- ScCd2BiO6 (R3): r2SCAN+D3(BJ)-ATM (remark: without LO-TO splitting) top zone-centre optical mode 661 1/cm
- Hf6N2O (#162), at 7.5 GPa: HSE06 (remark: without LO-TO splitting) top zone-centre optical mode 558 1/cm
- AgSnF6 (P-1): PET-OMAD-S (machine-learned potential) (remark: without LO-TO splitting) top zone-centre optical mode 579 1/cm
- CsAg3Se2 (#164): PET-MAD-S 1.6 (machine-learned potential) (remark: doubtful: it relaxed to a cell whose proportions differ from the given one's by over 8%) B_0 12 GPa